Simulation summary

Within r²SCAN, wurtzite-structure GaN containing 25 at.% calcium and 12.5 at.% niobium relative to total cations (zero pressure, one Ga₃₀Ca₁₂Nb₆N₄₈ SQS, single-domain state) (remark: not checked against measurements) is found to have an elastic constant C11 of 210 GPa, an elastic constant C12 of 99 GPa, an elastic constant C13 of 86 GPa, an elastic constant C33 of 146 GPa and an elastic constant C44 of 43 GPa. Within PBEsol, polar orthorhombic (Pca21) Hf₀.₇₅Zr₀.₂₅O₂ with Ca on 3.12% of the cation sites and compensating vacancies on 1.56% of the O sites (cell and ions relaxed to zero stress, single Hf₂₃Zr₈CaO₆₃ SQS cell, single-domain state, 1 along the long axis, 3 along P measured from the fluorite phase) (remark: not checked against measurements) is found to have an elastic constant C11 of 370 GPa, an elastic constant C22 of 377 GPa, an elastic constant C33 of 374 GPa, an elastic constant C23 of 127 GPa, an elastic constant C13 of 118 GPa and an elastic constant C12 of 148 GPa. Within r2SCAN+rVV10, polar orthorhombic (space group No. 29) Hf₀.₅Zr₀.₅O₂ co-substituted with Gd (12.5% of cation sites) and Si (6.25% of cation sites) plus compensating O-site vacancies (3.12% of O sites) (cell and ions relaxed to zero stress, single Hf₁₃Zr₁₃Gd₄Si₂O₆₂ SQS cell, single-domain state, 1 along the long axis, 3 along P measured from the fluorite phase) (remark: not checked against measurements; a more distorted form of the stress-free polar phase is lower) is found to have an elastic constant C11 of 316 GPa, an elastic constant C22 of 359 GPa, an elastic constant C33 of 346 GPa, an elastic constant C23 of 119 GPa, an elastic constant C13 of 104 GPa and an elastic constant C12 of 126 GPa. Within LDA, Al- and P-codoped o-Hf₀.₅Zr₀.₅O₂ (Pca2₁), Al at 6.25% and P at 6.25% of the cation sublattice (cell and ions relaxed to zero stress, single Hf₁₄Zr₁₄Al₂P₂O₆₄ SQS cell, single-domain state, 1 along the long axis, 3 along P measured from the fluorite phase) (remark: not checked against measurements) is found to have an elastic constant C11 of 334 GPa, an elastic constant C22 of 338 GPa, an elastic constant C33 of 344 GPa, an elastic constant C23 of 137 GPa, an elastic constant C13 of 122 GPa and an elastic constant C12 of 134 GPa. Within r2SCAN+rVV10, polar orthorhombic (Pca21) ZrO₂ with Ho on 18.8% of the cation sites and compensating vacancies on 4.69% of the O sites (cell and ions relaxed to zero stress, single Zr₂₆Ho₆O₆₁ SQS cell, single-domain state, 1 along the long axis, 3 along P measured from the fluorite phase) (remark: not checked against measurements; the polar phase is strongly distorted; a more distorted form of the stress-free polar phase is lower) is found to have an elastic constant C11 of 308 GPa, an elastic constant C22 of 380 GPa, an elastic constant C33 of 381 GPa, an elastic constant C23 of 132 GPa, an elastic constant C13 of 103 GPa and an elastic constant C12 of 127 GPa. Within PBEsol, wurtzite Al0.67Sc0.33N with Hf on 8.33% of the cation sites and C on 8.33% of the anion sites (stress-free, one quasi-random Al28Sc16Hf4C4N44 cell, single domain) (remark: not checked against measurements) is found to have an elastic constant C11 of 283 GPa, an elastic constant C12 of 159 GPa, an elastic constant C13 of 133 GPa, an elastic constant C33 of 157 GPa and an elastic constant C44 of 106 GPa. polar orthorhombic (Pca21) HfO2 with Sr on 6.25% of the cation sites and Mo on 6.25% of the cation sites (stress-free, one quasi-random Hf28Sr2Mo2O64 cell, single domain, axis 1 the long one and 3 along the polarization as counted from fluorite) was studied in PBEsol (remark: not checked against measurements), where its elastic constant C11 equals 312 GPa, its elastic constant C22 equals 356 GPa, its elastic constant C33 equals 351 GPa, its elastic constant C23 equals 120 GPa, its elastic constant C13 equals 98 GPa and its elastic constant C12 equals 122 GPa. Within PBEsol, polar orthorhombic (Pca21) Hf₀.₇₅Zr₀.₂₅O₂ with Y on 12.5% of the cation sites and compensating vacancies on 3.12% of the O sites (cell and ions relaxed to zero stress, single Hf₂₁Zr₇Y₄O₆₂ SQS cell, single-domain state, 1 along the long axis, 3 along P measured from the fluorite phase) (remark: not checked against measurements) is found to have an elastic constant C11 of 328 GPa, an elastic constant C22 of 369 GPa, an elastic constant C33 of 373 GPa, an elastic constant C23 of 130 GPa, an elastic constant C13 of 114 GPa and an elastic constant C12 of 142 GPa. polar orthorhombic (Pca21) HfO2 with Mg on 6.25% of the cation sites and W on 6.25% of the cation sites (stress-free, one quasi-random Hf28Mg2W2O64 cell, single domain, axis 1 the long one and 3 along the polarization as counted from fluorite) was studied in r2SCAN+rVV10 (remark: not checked against measurements), where its elastic constant C11 equals 362 GPa, its elastic constant C22 equals 394 GPa, its elastic constant C33 equals 388 GPa, its elastic constant C23 equals 125 GPa, its elastic constant C13 equals 101 GPa and its elastic constant C12 equals 138 GPa. polar orthorhombic (Pca21) Hf₀.₅Zr₀.₅O₂ with Pr on 12.5% of the cation sites and compensating vacancies on 3.12% of the O sites (cell and ions relaxed to zero stress, single Hf₁₄Zr₁₄Pr₄O₆₂ SQS cell, single-domain state, 1 along the long axis, 3 along P measured from the fluorite phase) was studied in LDA (remark: not checked against measurements), where its elastic constant C11 equals 338 GPa, its elastic constant C22 equals 370 GPa, its elastic constant C33 equals 367 GPa, its elastic constant C23 equals 138 GPa, its elastic constant C13 equals 130 GPa and its elastic constant C12 equals 154 GPa. Ca- and Ta-codoped o-Hf₀.₅Zr₀.₅O₂ (Pca2₁), Ca at 3.12% and Ta at 6.25% of the cation sublattice (cell and ions relaxed to zero stress, single Zr₁₅Hf₁₄Ta₂CaO₆₄ SQS cell, single-domain state, 1 along the long axis, 3 along P measured from the fluorite phase) was studied in PBEsol (remark: not checked against measurements), where its elastic constant C11 equals 368 GPa, its elastic constant C22 equals 378 GPa, its elastic constant C33 equals 367 GPa, its elastic constant C23 equals 126 GPa, its elastic constant C13 equals 113 GPa and its elastic constant C12 equals 146 GPa. Within HSE06, polar orthorhombic (Pca21) Hf₀.₅Zr₀.₅O₂ with Tb on 18.8% of the cation sites and compensating vacancies on 4.69% of the O sites (cell and ions relaxed to zero stress, single Hf₁₃Zr₁₃Tb₆O₆₁ SQS cell, single-domain state, 1 along the long axis, 3 along P measured from the fluorite phase) (remark: not checked against measurements; the polar phase is strongly distorted; a more distorted form of the stress-free polar phase is lower) is found to have an elastic constant C11 of 313 GPa, an elastic constant C22 of 375 GPa, an elastic constant C33 of 369 GPa, an elastic constant C23 of 129 GPa, an elastic constant C13 of 99 GPa and an elastic constant C12 of 126 GPa. wurtzite ZnO:Ga with 12.5% cation-site substitution and 6.25% of cation sites vacant for charge compensation (zero pressure, one Zn₃₉Ga₆O₄₈ SQS, single-domain state) was studied in PBEsol (remark: not checked against measurements), where its elastic constant C11 equals 174 GPa, its elastic constant C12 equals 101 GPa, its elastic constant C13 equals 86 GPa, its elastic constant C33 equals 173 GPa and its elastic constant C44 equals 35 GPa. Within PBEsol, Sc- and P-codoped o-Hf₀.₅Zr₀.₅O₂ (Pca2₁), Sc at 9.38% and P at 9.38% of the cation sublattice (cell and ions relaxed to zero stress, single Hf₁₃Zr₁₃Sc₃P₃O₆₄ SQS cell, single-domain state, 1 along the long axis, 3 along P measured from the fluorite phase) (remark: not checked against measurements) is found to have an elastic constant C11 of 272 GPa, an elastic constant C22 of 309 GPa, an elastic constant C33 of 324 GPa, an elastic constant C23 of 139 GPa, an elastic constant C13 of 99 GPa and an elastic constant C12 of 109 GPa. wurtzite AlN with Sr on 25% of the cation sites and Sn on 25% of the cation sites (stress-free, one quasi-random Al24Sr12Sn12N48 cell, single domain) was studied in HSE06 (remark: not checked against measurements), where its elastic constant C11 equals 188 GPa, its elastic constant C12 equals 92 GPa, its elastic constant C13 equals 79 GPa, its elastic constant C33 equals 204 GPa and its elastic constant C44 equals 58 GPa. polar orthorhombic (Pca21) HfO2 with Ba on 3.12% of the cation sites and Mo on 3.12% of the cation sites (stress-free, one quasi-random Hf30BaMoO64 cell, single domain, axis 1 the long one and 3 along the polarization as counted from fluorite) was studied in r²SCAN (remark: not checked against measurements), where its elastic constant C11 equals 275 GPa, its elastic constant C22 equals 375 GPa, its elastic constant C33 equals 364 GPa, its elastic constant C23 equals 126 GPa, its elastic constant C13 equals 75 GPa and its elastic constant C12 equals 109 GPa.